Computed values

According to PBEsol, CaSnF6 (Fm-3m) (remark: without LO-TO splitting) has a top zone-centre optical mode of 612 cm⁻¹.

At the r²SCAN level, CsSbBr6 (R-3) (on the lattice of CsSbCl6) (remark: without LO-TO splitting) shows a top zone-centre optical mode of 229 cm⁻¹.

At the r²SCAN level, sodium dititanate (C2/m, no. 12) (remark: without LO-TO splitting) shows a top zone-centre optical mode of 913 cm⁻¹.

According to LDA, CsNaCdS2 (I-4m2) (remark: without LO-TO splitting) has a top zone-centre optical mode of 302 cm⁻¹.